Calculated properties

1. SrV4O9 in P4/n, 3d5/2 core orbital of strontium: HSE06 hybrid DFT EB measured from E_VBM 130.27 eV